Calculated properties

With r²SCAN, we obtain for monoclinic Y₂O₂(O₂) [C2/m] an electron self-trapping energy of 2.85 eV and an electron polaron level below the CBM of 4.46 eV.

Calculations on WSiO5 [Cc] with r²SCAN yield an electron self-trapping energy of 0.45 eV and an electron polaron level below the CBM of 1.30 eV.